We ran r²SCAN+SOC on La2Ag2SiZn (P3m1) (on the lattice of La2Ag2SiSn) and found that its calculated bandgap energy is 0.00 eV. When HfRu2In (P4/mmm) is calculated with GGA-PBEsol, the near-Fermi-level density of states (DOS, window half-width ≈ 0.2 eV) is 0.594 states/eV per atom, the avg. Fermi velocity v_F is 4.097 10⁵ m/s, the G_VRH is 90.36 GPa, the Young's modulus (Voigt–Reuss–Hill average) is 236.2 GPa, the stiffness matrix element C11 is 314.8 GPa and the stiffness matrix element C12 is 138.2 GPa. We ran HSE06 hybrid DFT on TiSi4TaC6 (P3m1) and found that its calculated bandgap energy is 0.00 eV. When SrCu2GeP (I4mm) is calculated with GGA-PBEsol, the V/N is 16.9 Å³ per atom. We ran PET-OMAD-S (machine-learned potential) on SrAs2SeS3 (P1) and found that its G_VRH is 6.32 GPa, its Young's modulus (Voigt–Reuss–Hill average) is 16.55 GPa, its maximum phonon frequency at Γ (simulation cell) is 394.0 cm^-1, its formation energy referenced to the P1 phases of SrAs2S4 and SrAs2Se4 is 0.266 meV per atom, its Voigt-Reuss-Hill Poisson ratio ν_VRH is 0.309 and its polycrystalline longitudinal sound velocity is 2.485 km s⁻¹. When ZnPt2Si2 (C2/m) is calculated with r2SCAN meta-GGA, the λ_ep is 0.396 and the 300 K electron mean free path is 9.062 nm. When La3CoSn (Pm-3m) is calculated with HISS+SOC, the K_0 is 54 GPa. When LaCu2ZnHg (F222) is calculated with r2SCAN meta-GGA, the V/N is 19.5 Å³ per atom.